First-principles data

| Formula | System | Theory | ΔE_mix vs. isostructural 2D HfSeS and 2D HfTeS [meV atom⁻¹] |
|---|---|---|---|
| ordered HfTe0.5Se0.5S | atomically thin sheet | MACE-MPA-0 (machine-learned potential) | -1.821 |